First-principles data

ThUS3 in #62 by DFT (PBE) -> atomic volume 22.5 Å3/atom
monoclinic Sr2ScSbO6 by r2SCAN+rVV10 -> formation energy from the elements -3.04 eV per atom